First-principles data

orthorhombic tin zinc oxide (Sn3ZnO4) (Pmm2) / r²SCAN / directional harmonic mean hole mass ⟨1/m_h*⟩⁻¹ 0.541 mₑ
trigonal Ga2BAl3As6 (P31m) / WC / directional harmonic mean hole mass ⟨1/m_h*⟩⁻¹ 0.181 mₑ
monoclinic ordered Mg0.25Zn0.75O (Pm) / mBJ / directional harmonic mean hole mass ⟨1/m_h*⟩⁻¹ 1.187 mₑ
tetragonal Mg2SnSiN4 (I-4) / PBE / directional harmonic mean hole mass ⟨1/m_h*⟩⁻¹ 1.092 mₑ
ZnGe2O5 (Cmcm) / PBE (remark: doubtful) / directional harmonic mean hole mass ⟨1/m_h*⟩⁻¹ 1.302 mₑ
trigonal indium gallium aluminum phosphide (InGa2Al3P6) (P31m) / PBE+D3(BJ) / directional harmonic mean hole mass ⟨1/m_h*⟩⁻¹ 0.305 mₑ
monoclinic In4TeSeS2 (Cm) / PBE+D3(BJ) / directional harmonic mean hole mass ⟨1/m_h*⟩⁻¹ 0.190 mₑ
tetragonal sodium thioarsenate (P-42_1c) / PBEsol / directional harmonic mean hole mass ⟨1/m_h*⟩⁻¹ 0.943 mₑ / Hill shear modulus 8.17 GPa / polycrystalline Young's modulus (Hill) 22.14 GPa / elastic stiffness coefficient c11 48.63 GPa / elastic stiffness coefficient c12 12.53 GPa / elastic stiffness coefficient c13 15.96 GPa
pyrochlore Lu2Zr2O7 (Fd-3m) / PBEsol / directional harmonic mean hole mass ⟨1/m_h*⟩⁻¹ 1.221 mₑ / Hill shear modulus 92.03 GPa / polycrystalline Young's modulus (Hill) 235.6 GPa / elastic stiffness coefficient c11 321.5 GPa / elastic stiffness coefficient c12 107.1 GPa / elastic stiffness coefficient c44 83.11 GPa
ZrSnS4 (Imma) / PBE / directional harmonic mean hole mass ⟨1/m_h*⟩⁻¹ 0.624 mₑ
monoclinic magnesium beryllium oxide (MgBe3O4) (Cm) / PBE (remark: doubtful) / directional harmonic mean hole mass ⟨1/m_h*⟩⁻¹ 1.570 mₑ
Li2BrCl (P4/mmm) / LDA / directional harmonic mean hole mass ⟨1/m_h*⟩⁻¹ 1.009 mₑ / Hill shear modulus 23.89 GPa / polycrystalline Young's modulus (Hill) 58.83 GPa / mixing enthalpy with respect to Fm-3m LiCl and Fm-3m LiBr 16.60 meV/atom / Poisson's ratio from the Hill-averaged bulk and shear moduli 0.231 / aggregate compressional wave velocity V_P 4.679 km s⁻¹